{"formula": "single tungsten adatom on tungsten (110) with gold on a quarter of the top-layer lattice sites", "xc": "transition-state theory on PBEsol with r2SCAN+rVV10's prefactor", "remark": "not checked against measurements; the added element's arrangement is assumed", "jump rate per path along the easiest diffusion direction at 25 °C [s⁻¹]": 1.9e-17, "jump rate per path along the easiest diffusion direction at 100 °C [s⁻¹]": 1.4e-11, "jump rate per path along the easiest diffusion direction at 250 °C [s⁻¹]": 6.3e-05, "jump rate per path along the easiest diffusion direction at 400 °C [s⁻¹]": 0.32}
{"formula": "isolated W adatom on Ta(110) with 25% Pd in the top layer", "xc": "transition-state theory on r2SCAN+rVV10", "remark": "not checked against measurements; the added element's arrangement is assumed", "jump rate per path along the easiest diffusion direction at 25 °C [s⁻¹]": 1.2e-11, "jump rate per path along the easiest diffusion direction at 100 °C [s⁻¹]": 6.2e-07, "jump rate per path along the easiest diffusion direction at 250 °C [s⁻¹]": 0.15, "jump rate per path along the easiest diffusion direction at 400 °C [s⁻¹]": 150}